Calculated properties

Crystal, Symmetry, Theory, Formation energy [eV per atom]
IrNiPt2Ta2Zn2, C222, r2SCAN, -0.53
Pb5SSeTe3, Cm, PBEsol, -0.43
NaGeP, R3m, vdW-DF, -0.35
CaIr2PSi, I4mm, LDA, -0.97
TaNbCTe2, C2/m, r2SCAN+D3(BJ), -0.59
As2Ga7P3Sb2, R3m, PBEsol, -0.25
AgCNO, Cmcm, rVV10, 0.28
BiLaO6Ru, P312, MACE-MPA-0 (machine-learned potential), -1.84